otherwise H-covered diamond(001)-2×1, reaction SiH2(g) → SiH2* (addition to dangling bonds; one Si atom bonds to the bare site) at a bare C atom, a neighbouring C bears H, 1.01 nm² cell by HSE06-D3(BJ)//r2SCAN+rVV10 (remark: not checked against measurements; a structure isn't fully relaxed) → reaction energy from separated reactants to product -3.14 eV